Within DFT-PBE, Y3Sc4N7 (space group R-3m) (R-3m-ordered, unlike-pair fraction 29%) is found to have a calculated energy band gap of 0.00 eV.
Within DFT-PBEsol, AuGaTe2 (space group P-3m1) is found to have a cell volume per atom of 24.2 Å3/atom.